When MgSn5N4 (P-3m1) is calculated with r²SCAN+rVV10, the net magnetization is 0.00 μB/atom. We ran r²SCAN+rVV10 on InSnSiN3 (Pnma) and found that its net magnetization is 0.00 μB/atom. We ran r²SCAN+rVV10 on Bi2Se3 (Pnnm) and found that its net magnetization is 0.00 μB/atom. We ran r²SCAN on GeO2 (Pnma) and found that its net magnetization is 0.00 μB/atom.